At the HSE06+D3(BJ) level, As substituting for Se in InGa3Te3Se (P3m1) (1 in 4) (remark: doubtful) shows a cell spin magnetic moment of 0.500 μ_B and a largest local magnetic moment (spin contribution) of 0.099 μ_B.
According to PBEsol+DMFT, rhombohedral CoCu4 (R-3m, no. 166) has a computed band gap of 0.0 eV.
At the PET-MAD-S 1.6 (machine-learned potential) level, monoclinic InPS2Se2 (C2, no. 5) shows a shear modulus (VRH average) of 11.46 GPa, a VRH Young's modulus of 28.97 GPa, a VRH Poisson's ratio of 0.264, a polycrystalline longitudinal elastic wave velocity v_l of 3.078 km s⁻¹, a speed of sound (shear waves, polycrystal) of 1.743 km s⁻¹ and a Debye temperature derived from elastic moduli of 192.4 K.
At the r2SCAN+rVV10 level, W2SeTe3 (Pm) shows a DOS near E_F (about ±0.2 eV) of 0.173 states/eV per atom.
According to HSE, Sb substituting for Sn (SbSn) in tetragonal Ge2La2Sn (P4/mbm, no. 127) (1 in 6) has a DOS near E_F (about ±0.4 eV) of 0.362 states/eV per atom.
At the r²SCAN level, the orthorhombic ordered Ga0.2Al0.8P0.8As0.2(100) surface (Imm2, no. 44) (7.8 Å film) shows an E_vac − E_CBM of 4.2 eV.
According to GGA-PBEsol, a neutral vacant Mn site (VMn) in tetragonal Ga3Ir4Mn (I4/mmm, no. 139) (32-atom cell, from the pure elements) (remark: doubtful) has an E_form of 1.1 eV.
According to r²SCAN, a neutral vacant Au site (VAu) (next to 3 Al, 3 Au and 3 Ga) in monoclinic Al2Au3Ga (P21/m, no. 11) (24-atom cell, from the pure elements) has an E_form of 1.0 eV.